Crystal  System  Method  r$_{min}$(Mn–Al) measured from the solute [Å]  r$_{min}$(Mn–Ni) measured from the solute [Å]  Bader charge of the manganese solute [e]  on-site moment of the Mn solute by Hirshfeld population analysis [μ_B]  Voronoi polyhedral volume of the Mn solute atom [Å^3]
manganese atom replacing nickel at the Σ3 [1$\bar{1}$0](112) symmetric tilt grain boundary in NiAl of CsCl type  ground-state solute position, one solute per 0.80 nm² of boundary  DFT (r2SCAN)  2.49  2.79  -0.68  3.16  12.9